orthorhombic WMo2 [Fmmm, no. 69], (010) surface plane, d_slab = 11.1 Å by EAM (force field) => specific surface energy 2.31 J/m^2